Computed values

According to PBEsol on r2SCAN geometries, a missing Ta atom in amorphous Ta₄₀W₃₅Si₂₅ (site-averaged) (remark: not checked against measurements; a learned potential made the glass; only 2 sites gave a value; sites were chosen for an easy hop of the host's atom) has a vacancy hopping barrier through exchange with a neighbouring Ta atom of 0.87 eV.